At the LAK level, the (11-20) surface plane of AlBN2 (space group #160) (d_slab = 4.3 Å) shows an IP of 5.0 eV.

According to MACE-MPA-0 (machine-learned potential), SnCuAg2Se4 (space group #82) has a bulk modulus K of 45 GPa.